With rev-vdW-DF2, we obtain for the reaction CH3CH(CH3)NCHCHNC(CH2)CH3* → CH3CH(CH3)NCHCHNC(CH)CH3* + H* on Al/Ni-terminated NiAl(110) a stretched C-H bond length in the TS geometry (bond breaking) of 1.76 Å, an abs(ν_imag) at the TS, rigid slab of 725 1/cm, a Bader charge on the adsorbate in the transition state (net) of -1.98 e and a change in forward activation energy on including zero-point energy of -0.14 eV.